DFT results

With optB88-vdW, we obtain for Rb2H2SSe [Pm] a harmonic average of the effective mass of holes over crystal directions of 0.889 m₀.